compound  symmetry  theory  crystallographic density D$_{x}$ [g/cm^3]  energy above the lowest-energy combination of other phases [meV per atom]  cohesive energy of the solid [eV atom⁻¹]  DOS at E$_{F}$ [per eV per atom]
Cr2SnBi4  P-3m1  r²SCAN+rVV10  8.77  69  2.95  0.26